Simulation summary

We ran DFT-PBEsol on Ga substituting for Ge in IrCoGe2 (space group Fm-3m) (1 in 16) and found that its total magnetization of the cell is 11.85 μB and its max. atomic spin moment ms is 1.159 μB.
We ran DFT-HSE06 on the point defect V_O⁰ (site 3 of 3) in triclinic Ti4CO5 (space group P-1, #2) (30-atom cell, from the pure elements) (remark: doubtful: it includes the strain energy of another functional's geometry) and found that its ΔEf is 5.3 eV.
When monoclinic Au4Ag (space group C2/m, #12) is calculated with EAM (force field) (remark: doubtful), the lowest zone-centre optic mode frequency (negative when imaginary) is 74.28 cm⁻¹.
We ran optB88-vdW on the (10-10) facet of trigonal GaAl2P3 (space group P31m, #157) (5.8 Å film) and found that its calculated Eg is 1.3 eV.
When the (110) facet of monoclinic Y3Cu2Zn4 (space group C2/m, #12) (7.9 Å film) is calculated with r2SCAN+SOC, the work function Φ is 3.6 eV.
When the (110) facet of tetragonal TiNb2As (space group I-4, #82) (14.4 Å film) is calculated with DFT-PBEsol, the work function Φ is 3.6 eV.
We ran r2SCAN+rVV10 on Rh substituting for Co in Sc2CoGa (space group P4/mmm) (1 in 8) (remark: doubtful: it includes the strain energy of another functional's geometry) and found that its energy of substitution is -1.3 eV.
When the point defect Mn_i⁰ in rhombohedral HgMnO3 (space group R-3, #148) (30-atom cell) is calculated with DFT-PBEsol (remark: doubtful: the moment doesn't fit the electron count, so bands are partly filled on this k-mesh), the calculated E_LUMO − E_HOMO is 0.000 eV.
When the point defect V_Pd⁰ (site 1 of 5) in tetragonal ScNbPd14 (space group P4/mmm, #123) (32-atom cell) is calculated with DFT-r2SCAN, the average outward breathing displacement of the defect's nearest neighbours is -0.014 Å and the largest displacement of a host atom is 0.024 Å.
When the point defect V_Ag⁰ in a sheet of Ag2HfCl6 (36-atom cell, from the pure elements) is calculated with BEEF-vdW (remark: doubtful: it includes the strain energy of another functional's geometry), the ΔEf is 1.0 eV.
We ran DFT-PBEsol on the (010) facet of monoclinic Sr2GeNAs (space group P2_1/m, #11) (7.9 Å film) and found that its ionization potential (IP) is 3.0 eV.
When the (110) facet of tetragonal VB (space group I4_1/amd, #141) (4.2 Å film) is calculated with DFT-r2SCAN, the density of states within about 0.2 eV of the Fermi energy is 0.588 states/eV per atom.
When the (10-11) facet of rhombohedral MgHfO3 (space group R-3, #148) (13.1 Å film) is calculated with DFT-PBEsol, the surface formation energy is 1.6 J m-2.
When the (001) surface of Pd7Cu4In (space group P-1) (6.6 Å film) is calculated with DFT-HSE06, the work function Φ is 4.8 eV.
When the point defect Ge_Sb in a sheet of Bi4Sb2SeTe8 (1 in 4) is calculated with DFT-r2SCAN, the calculated widest band gap in the vicinity of the Fermi level is 0.838 eV and the calculated E_LUMO − E_HOMO is 0.000 eV.
We ran DFT-PBEsol on Ca substituting for Cr in L12 CrPt3 (space group Pm-3m) (1 in 8) and found that its density of states within about 0.4 eV of the Fermi energy is 1.080 states/eV per atom, its spin polarization around the Fermi energy is 56.96 % and its max. atomic spin moment ms is 2.714 μB.
We ran DFT-HSE06 on orthorhombic ScAgHfS4 (space group Imma, #74) and found that its calculated Eg is 1.6 eV.
We ran DFT-HSE06 on the point defect V_Ga⁰ (site 5 of 6) in rhombohedral InGa6P7 (space group R3m, #160) (42-atom cell) (remark: doubtful) and found that its total magnetization of the cell is 0.499 μB and its max. atomic spin moment ms is 0.364 μB.
When a (100) film of SrMgAg (about 8 Å thick (on the ordered crystal's own axes), with Au for the outermost Ag) is calculated with MGGAC, the work function Φ is 3.5 eV.
When the (100) facet of tetragonal NaBGeO4 (space group I-4, #82) (7.2 Å film) is calculated with LAK, the electron affinity is 1.8 eV.
When BeGePAs (space group I212121) is calculated with SOGGA, the calculated widest band gap in the vicinity of the Fermi level is 0.616 eV and the calculated E_LUMO − E_HOMO is 0.616 eV.
We ran DFT-PBEsol on hexagonal AuZn5 (space group P-62m, #189) and found that its V/N is 14 A^3/atom.
When the point defect B_i⁰ in cubic Sr4TaTi3O12 (space group Im-3m, #229) (40-atom cell) is calculated with r2SCAN+SOC, the density of states within about 0.4 eV of the Fermi energy is 0.230 states/eV per atom.
When the (010) facet of monoclinic CuIn3 (space group P2_1/m, #11) (11.8 Å film) is calculated with DFT-r2SCAN, the density of states within about 0.2 eV of the Fermi energy is 0.409 states/eV per atom.